DFT results

With a mean-field microkinetic model on optB88-vdW//rev-vdW-DF2 (worse than guessing on published processes), we obtain for thermal ALD of Ir on Ir(111) from Ir(acac)3, then O2, then H2 (doses: 10 Pa for 2 s then 100 Pa for 10 s then 100 Pa for 10 s, with 5 s purges, acac: acetylacetonate) (remark: this model missed its lab check; the model has no sink for the precursor's carbon, so any that stays limits growth; etching; that may be false, as this functional puts deposition too far uphill; the outcome rests on a by-product's vapour pressure, which is very unsure; etching may be this functional's error) a net Ir GPC at 400 °C of -1.6 atoms/nm².